Computed values

Task: estimate the RPBE+D3 result for rhombohedral ordered MgSi0.5Ge0.5O3 in R3, rhombohedral (remark: doubtful: it includes the strain energy of another functional's geometry).
Answer: ΔE_mix vs. R32 MgGeO3 and R32 MgSiO3 -0.962 meV atom⁻¹